DFT results

crystal; space group; case; theory; result
ordered Hf0.4Zr0.6N; R-3m; +1% uniaxial strain along [010]; DFT (PBE); ⟨ε⊥⟩ -0.270 %
Sn2CdMgP4; I-4; +1% biaxial strain in the (001) plane; DFT (PBEsol); "unit cell dimension a 5.948 Å; unit-cell parameter c 11.36 Å; volumetric mass density 4.114 g/cc; ⟨dNN⟩ 2.529 Å; shortest Cd–neighbor distance in the first coordination shell 2.567 Å; largest Cd–ligand distance in the first coordination shell 2.567 Å"
Nb2ScKO6; P4/mmm; -; MACE-MPA-0 (machine-learned potential); average volume per atom 13.0 Å³/atom
TaW7; Cmmm; -; r2SCAN+SOC; N(E) within ~0.2 eV of EF 0.357 states/eV per atom